Calculated properties

Crystal & Symmetry & System & Theory & Remark & Result \\
\hline
beryllium oxide & P4$_2$/mnm & (100) plane strained biaxially by +1% & PET-MAD-S 1.6+D3(BJ) (machine-learned potential) & - & strain energy 1.856 meV per atom; mean in-plane normal stress in the tension-positive convention 4.244 GPa \\
MgZnAsH & R$\bar{3}$m & - & MACE-MPA-0 (machine-learned potential) & - & Hill shear modulus 19.02 GPa; Young's modulus (Voigt–Reuss–Hill average) 51.24 GPa; elastic stiffness constant C$_{11}$ 88.49 GPa; elastic stiffness constant C$_{12}$ 55.51 GPa; elastic stiffness constant C$_{13}$ 33.55 GPa; elastic stiffness constant C$_{33}$ 83.61 GPa \\
Mg7MnO8 & P4/mmm & +1% uniaxial strain along [110] & PBEsol & - & average volume per atom 9.6 Å³ per atom \\
Nb3WMo3 & Fmm2 & - & PBEsol & - & average DOS within approximately ±0.2 eV of the Fermi level 0.603 states/eV per atom \\
BaIn2O4 & R-3m & - & MACE-MPA-0+D3(BJ) (machine-learned potential) & - & bulk modulus 79 GPa \\
TiNi$_3$ intermetallic & Pmmn & at p = 10 GPa & LDA & doubtful: the average over energy may be far from the value at the Fermi level itself, and can even change the other way & average DOS within approximately ±0.2 eV of the Fermi level 0.461 states/eV per atom \\
Mo3Co3Ag2 & Pmm2 & - & SevenNet-l3i5 (machine-learned potential) & without LO-TO splitting & highest-frequency Γ mode without LO–TO splitting 287 cm^-1 \\
Pt7Li3 & C2/m & - & PBEsol & - & average DOS within approximately ±0.2 eV of the Fermi level 0.625 states/eV per atom \\
CGeSi$_3$ & C2/m & - & PBEsol & - & average volume per atom 16.3 Å³ per atom \\
tungsten iron arsenide W$_2$Fe$_3$As & P6$_3$/mmc & - & PET-OMat-S (machine-learned potential) & - & average volume per atom 12.6 Å³ per atom \\
Zn$_4$SSe$_2$Te & I$\bar{4}$2m & - & r2SCAN & - & formation energy per atom -0.79 eV per atom \\
C$_{12}$H$_{14}$N$_2$O$_2$Se$_4$ & P2$_1$/c & - & rVV10 & - & formation energy per atom -0.14 eV per atom \\
Ca2MgNi4Al3 & P-4m2 & -0.8% uniaxial strain along [001] & vdW-DF2 & doubtful & average DOS within approximately ±0.2 eV of the Fermi level 0.561 states/eV per atom \\
Sn4Se5 & I4/m & +1.5% shear strain between [100] and [001] & MACE-MPA-0 (machine-learned potential) & - & strain energy 0.214 meV per atom; shear stress τ 0.164 GPa \\
In2FeCo9N3 & P-3m1 & - & PBEsol+DMFT & - & highest long-lived on-site d-electron moment in the paramagnetic (PM) phase 2.934 Bohr magnetons; max. instantaneous d moment 3.047 Bohr magnetons \\
SrMg2La & Fm-3m & - & HSE06 & - & average DOS within approximately ±0.2 eV of the Fermi level 0.746 states/eV per atom; Fermi velocity averaged over the Fermi surface 4.543 10⁵ m/s \\